First-principles data

r2SCAN with a full core hole gives an O atom (of a hydroxyl; neighbours Zn at 1.94 Å (which has 4 O), In at 2.15 Å (5 O), In at 2.30 Å (5 O); H at 1.016 Å; 1.02 Å from the defect) at interstitial H (charge +1; as a hydroxyl; nearest metals In at 2.5 Å, Ga at 2.5 Å, Zn at 2.5 Å, In at 2.5 Å and In at 3.0 Å) in InGaZnO₄ in the amorphous phase (remark: such values missed their lab check; a learned potential made the glass) a shift in the O K-edge absorption threshold with respect to the same atom without the defect of 1.89 eV and a change in oxygen K-edge X-ray absorption centroid energy from that of the same atom without the defect of 0.85 eV.